At the GGA-PBEsol level, calcium substituting for lanthanum (Ca(La)) in hexagonal LaPdP (space group P6_3/mmc) (1 in 8) (remark: doubtful) shows a density of states within about 0.4 eV of the Fermi energy of 0.240 states/eV per atom.

According to rev-vdW-DF2, monoclinic TaMo4S6Se4 (space group Cm) has a density of states within about 0.4 eV of the Fermi energy of 0.253 states/eV per atom.